Computed values

Formula & System & Theory & Remark & Energy change upon passivation, with atoms supplied by or released as H$_{2}$ molecules and the Fermi energy at the center of the Si$_{0.75}$Ge$_{0.25}$ bandgap (negative when exothermic) [eV] \\
\hline
In on Si's site with added H near the interface of SiO2 on Si0.75Ge0.25(001) strained to Si & z = 3.5 Å into Si$_{0.75}$Ge$_{0.25}$, with z = 0 at interface 1 & DFT-r2SCAN & one site in one model; not checked against measurements & 0.51 \\